DFT results

Crystal; Space group; Theory; Result
Pd4AuB (31-2); C2/m; DFT (r2SCAN); Ead (intact H2S, r2SCAN) -0.72 eV
CuPt-ordered GaAs0.5P0.5; R3m; hybrid DFT (HSE06); volume 22 Å3/atom